Task: estimate the r²SCAN result for an O atom (bonded to 2 In and 1 Zn; 2.55 Å from the defect) at interstitial H (charge -1; as a hydroxyl; nearest metals Zn at 2.4 Å, In at 2.7 Å, In at 2.8 Å, Zn at 2.9 Å and In at 2.9 Å) in amorphous InGaZnO4 with a low mass density of 4.75 g cm⁻³ (remark: such values missed their lab check; a learned potential made the glass; metals trap two of the electrons, and in HSE06 such forms are almost never as stable as charge +1; includes a lasting rearrangement of the glass).
Answer: nuclear quadrupole coupling constant C_Q of ¹⁷O 5.48 MHz and asymmetry parameter η of the electric field gradient tensor 0.55

Q: What does LAK on r2SCAN geometries give for an O atom (bonded to 1 In and 2 Zn at 1.89 to 2.03 Å) in amorphous In-Ga-Zn oxide (In:Ga:Zn = 5:1:6) (defect-free, quenched sample 4) (remark: such values missed their lab check; a learned potential made the glass)?
A: The nuclear quadrupole coupling constant C_Q of ¹⁷O is 4.19 MHz.

Q: What does HSE06 on r2SCAN geometries give for an O atom (bonded to 3 In at 2.05 to 2.11 Å) in amorphous InZnO_x (In/Zn = 5/1) (defect-free, quenched sample 2) (remark: such values missed their lab check; a learned potential made the glass)?
A: The nuclear quadrupole coupling constant C_Q of ¹⁷O is 5.71 MHz.

Task: estimate the HSE06 on r2SCAN geometries result for an O atom (bonded to 3 In and 1 Ga at 1.85 to 2.30 Å) in amorphous indium gallium zinc oxide with an atomic ratio of In:Ga:Zn = 3:1:1 (defect-free, quenched sample 2) (remark: such values missed their lab check; a learned potential made the glass).
Answer: nuclear quadrupole coupling constant C_Q of ¹⁷O 3.41 MHz

Task: estimate the r²SCAN result for an O atom (bonded to 2 In and 1 Ga; to 3 In and 1 Ga without the defect; 2.61 Å from the defect) at an O vacancy holding one H (charge -1; as H on metal; the missing O was bonded to 3 In and 1 Ga; nearest metals Ga at 1.6 Å, In at 2.2 Å, In at 2.4 Å, In at 2.5 Å and Ga at 3.4 Å) in amorphous indium gallium zinc oxide with an atomic ratio of In:Ga:Zn = 2:1:2 (remark: such values missed their lab check; a learned potential made the glass; it may ionize in a larger cell; metals trap two of the electrons, and in HSE06 such forms are almost never as stable as charge +1; includes a lasting rearrangement of the glass; the sign means little, as η is near 1).
Answer: nuclear quadrupole coupling constant C_Q of ¹⁷O 5.21 MHz and asymmetry parameter η of the electric field gradient tensor 0.98

Q: What does HSE06 on r2SCAN geometries give for an O atom (bonded to 1 In, 1 Ga and 1 Zn at 1.81 to 2.11 Å) (the lower in coupling of 2 such) in amorphous indium gallium zinc oxide with an atomic ratio of In:Ga:Zn = 1:3:2 (defect-free, quenched sample 7) (remark: such values missed their lab check; a learned potential made the glass)?
A: The nuclear quadrupole coupling constant C_Q of ¹⁷O is 5.52 MHz.

Task: estimate the LAK on r2SCAN geometries result for an O atom (bonded to 4 In; 3.39 Å from the defect) at interstitial H (charge -1; as H on metal; nearest metals In at 1.8 Å, In at 2.0 Å, In at 2.2 Å, In at 3.0 Å and In at 3.4 Å) in amorphous In2O3 (remark: such values missed their lab check; a learned potential made the glass; usually not the lowest form at this charge; includes a lasting rearrangement of the glass; the sign means little, as η is near 1).
Answer: nuclear quadrupole coupling constant C_Q of ¹⁷O 2.01 MHz

Q: What does HSE06 on r2SCAN geometries give for an O atom (bonded to 1 In, 2 Ga and 1 Zn; to 1 In and 2 Ga without the defect; 3.50 Å from the defect) at interstitial H (charge +1; as a hydroxyl; nearest metals Zn at 2.5 Å, Zn at 2.5 Å, In at 2.5 Å, Ga at 2.8 Å and Ga at 2.8 Å) in amorphous indium gallium zinc oxide with an atomic ratio of In:Ga:Zn = 4:2:3 (remark: such values missed their lab check; a learned potential made the glass)?
A: The nuclear quadrupole coupling constant C_Q of ¹⁷O is 3.45 MHz.

Q: What does HSE06 on r2SCAN geometries give for an O atom (bonded to 3 Ga; 3.54 Å from the defect) at an O vacancy (charge 0; the missing O was bonded to 2 Ga and 2 Zn; nearest metals Ga at 1.5 Å, Ga at 1.7 Å, Zn at 2.5 Å, Zn at 2.6 Å and Ga at 3.3 Å) in amorphous GaZnO_x (Ga/Zn = 5/1) (remark: such values missed their lab check; a learned potential made the glass)?
A: The nuclear quadrupole coupling constant C_Q of ¹⁷O is 5.28 MHz.